DFT (r2SCAN) run on K2RhN2 in P-3m1 finished: unscreened Drude plasma frequency ħω_p = 4.61 eV, minimum principal-axis bare plasma energy ħω_p,min = 0.61 eV, lowest bulk plasmon energy = 3.83 eV, interband transition threshold = 1.99 eV, transparency window width above the plasmon energy = 0.06 eV, absorptance averaged over the solar spectrum in the opaque limit = 56 %
r²SCAN+rVV10 run on Y₇C₃OI₆ in No. 51 finished: mean Bader atomic volume of yttrium = 15.3 Å³, mean Bader atomic volume of carbon = 22.1 Å³, mean Bader atomic volume of oxygen = 12.8 Å³, mean Bader atomic volume of iodine = 46.2 Å³
r²SCAN shifted to the HSE06 gap + SOC run on K₂PoTeO₆ in No. 225 finished: coefficient of direct absorption for 589 nm light = 0.00 per μm, ideal solar cell efficiency η (thickness L = 0.5 μm, direct absorption) = 1.7 %
DFT (r2SCAN) run on RbFr₂AsF₆ in No. 225 finished: Eg (r2SCAN, no SOC) = 4.84 eV
DFT (r2SCAN) run on sodium cobalt iridium sulfide Na₄CoIr₃S₈ in No. 166, Mössbauer signal from 193Ir nuclei finished: isomeric shift of iridium referred to Ir metal = -0.78 mm/s
DFT (r2SCAN) run on hexagonal Laves phase Mg₂Ho finished: average Ho Bader charge = 0.88 e
DFT (r2SCAN) run on Y-Cu-Ag compound YCu₄Ag in No. 216 finished: electric field gradient Vzz at Y = 0.00 ×10²¹ V/m², electric field gradient Vzz at Cu = -3.84 ×10²¹ V/m², asymmetry parameter of the electric field gradient at Cu = 0.00, magnitude of the Cu quadrupole coupling constant = 20.4 MHz, highest NQR transition frequency for Cu = 10.2 MHz, electric field gradient Vzz at Ag = 0.00 ×10²¹ V/m²
r²SCAN+U run on ZnMn11O16 in C222 finished: average Zn Bader charge = 1.34 e, average Mn Bader charge = 1.73 e, average O Bader charge = -1.27 e
r²SCAN+rVV10 run on C₄₀H₂₆Br₂ in No. 5 finished: hole effective mass at 7° from the a axis = 1.3 m_0, hole effective mass along the b axis = 10 m_0, hole effective mass at 7 degrees from the direction perpendicular to the ab plane = 16 m_0
hybrid DFT (HSE06) run on Ag2Mg2TeO6 in C2/m finished: calculated minimum direct band gap = 2.82 eV, calculated band-gap energy (incl. SOC) = 2.61 eV, calculated direct gap Eg,dir with spin-orbit coupling included = 2.81 eV
DFT (r2SCAN) run on copper telluride Cu₃Te₂ in No. 113 finished: interband ε2 at 0.5 eV = 15, interband ε2 at 0.75 eV = 18, interband ε2 at 1 eV = 18, interband ε2 at 1.25 eV = 13, interband ε2 at 1.5 eV = 7.2, interband ε2 at 2 eV = 3.9
r²SCAN+U run on manganese scandium oxide MnSc₆O₁₂ in No. 148 finished: mean Bader atomic volume of manganese = 6.8 Å³, mean Bader atomic volume of scandium = 8.3 Å³, mean Bader atomic volume of oxygen = 12.6 Å³
r²SCAN+rVV10 run on SbAsSe₃ in No. 62 finished: Sb 5s orbital occupancy per atom = 1.9, DOS-weighted average of E − E_VBM over occupied Sb 5s states = -8.56 eV, Sb 5p orbital occupancy per atom = 2.5, As 4s orbital occupancy per atom = 1.9, DOS-weighted average of E − E_VBM over occupied As 4s states = -10.12 eV, As 4p orbital occupancy per atom = 2.7
DFT (r2SCAN) run on yttrium beryllium oxide Y₂BeO₄ in No. 62 finished: calculated minimum direct band gap = 4.73 eV
DFT (r2SCAN) run on TlSCN in No. 57 finished: dE_g/dP = -231 meV/GPa, calculated bandgap volume deformation potential αV = 4.65 eV, calculated dE_g^dir/d ln V = 3.06 eV, K = 20.1 GPa
DFT (r2SCAN) run on Yb-Cu-Ga compound YbCu₄Ga₈ in No. 139 finished: G = 39.1 GPa, modulus of elasticity in tension = 103 GPa, lateral contraction ratio ν = 0.32, density = 8.30 g cm⁻³, K = 96.5 GPa, Ranganathan–Ostoja-Starzewski anisotropy index = 0.41